At the hybrid DFT (HSE06) level, the Cr_Zr defect in monoclinic ZrO2 (charge 0, spin 1, about C1 symmetry) shows a sum of Cr atomic spin populations of 2.06 electrons, a sum of O atomic spin populations of -0.09 electrons and a sum of Zr atomic spin populations of 0.03 electrons.